| Formula | Symmetry | Method | Lowest optical phonon at the zone centre (negative if imaginary) [cm⁻¹] |
|---|---|---|---|
| RbAu3Se2 | P-3m1, #164 | PBEsol | 35.98 |